compound & space group & method & reflectivity (450 nm) [%] & reflectivity (550 nm) [%] & reflectivity (633 nm) [%] & reflectivity (650 nm) [%] \\
\hline
WC-type ZrS & P-6m2 & DFT-r2SCAN & 47 & 48 & 50 & 51 \\
Ba$_{2}$GaSi$_{3}$ & Fmmm & DFT-r2SCAN & 38 & 29 & 28 & 27 \\